* Pb3IrO7 in Cmcm: r2SCAN shifted to the HSE06 gap long-wavelength refractive index 3.97, electronic part of the relative permittivity (εel) 15.8, 589 nm refractive index 2.63, birefringence in the long-wavelength limit 0.792, birefringence (λ = 589 nm) 0.480, energy at which direct absorption first reaches 1 per micrometre 0.76 eV
* NaPmCr2O8 in I-4m2: r2SCAN shifted to the HSE06 gap long-wavelength refractive index 2.07, electronic part of the relative permittivity (εel) 4.27, 589 nm refractive index 2.15, birefringence in the long-wavelength limit 0.121, birefringence (λ = 589 nm) 0.131, Abbe number 16
* Li2Sr2UTe5 in C2/m: r2SCAN+rVV10 shifted to the HSE06 gap long-wavelength refractive index 2.58, electronic part of the relative permittivity (εel) 6.68, 589 nm refractive index 3.17, birefringence in the long-wavelength limit 0.253, birefringence (λ = 589 nm) 0.832, energy at which direct absorption first reaches 1 per micrometre 1.96 eV
* La2SF4 in R-3m: r2SCAN shifted to the HSE06 gap long-wavelength refractive index 1.93, electronic part of the relative permittivity (εel) 3.72, 589 nm refractive index 1.97, birefringence in the long-wavelength limit 0.012, birefringence (λ = 589 nm) 0.014, Abbe number 30